First-principles data

## amorphous multicomponent oxide with In, Ga and Zn cations in a mole ratio of 5:1:6, In atom (neighbours O at 2.07, 2.14, 2.19, 2.21, 2.22 and 2.42 Å; nearest metal Zn at 2.93 Å; 5.64 Å from the defect) at an O vacancy (charge +1; the missing O was bonded to 2 In and 2 Zn; nearest metals In at 2.0 Å, Zn at 2.1 Å, In at 2.2 Å, Zn at 2.6 Å and Ga at 3.6 Å)
HSE06 on r²SCAN geometries results
remark: a learned potential made the glass; this form is never the stable one in HSE06
s contribution to the local spin moment in the PAW sphere: 0.001 electrons
p-projected spin density integrated over the atomic PAW sphere: 0.001 electrons
d-projected spin population within the atomic PAW sphere: 0.001 electrons

## (101̄0) slab in vacuum with 6 cation layers cleaved from bulk wurtzite AlN (space group P6_3mc), before adsorption
one-shot HSE06 on r²SCAN+rVV10 orbitals and geometries results
remark: not checked against measurements
surface formation energy (mean of both faces): 2.37 J m-2
energy referenced to the bulk hexagonal wurtzite (P63mc) crystal: 379.2 meV per cation

## TaSi₂ (P6₂22), Fᵢ migration, direction of maximum diffusivity, only weakly anisotropic
r²SCAN + harmonic transition-state theory results
remark: not checked against measurements; most of the impurity would be trapped at vacancies, so a measured diffusivity would be lower
log10 of the diffusion coefficient in m²/s at 100 °C: -14.4
log10 of the diffusion coefficient in m²/s at 400 °C: -10.9
log10 of the diffusion coefficient in m²/s at 800 °C: -9.3
effective activation energy of diffusivity, −k_B d(ln D)/d(1/T), at 400 °C: 0.56 eV
log₁₀[D₀/(m² s⁻¹)] at 400 °C: -6.7

## the reaction Ti(NH2)(Cp)* → Ti(Cp)* + NH2* on N/Ti-terminated TiN(100)
RPBE//rev-vdW-DF2 results
remark: this method puts whole depositions too far uphill
reaction energy with each species adsorbed separately: 1.19 eV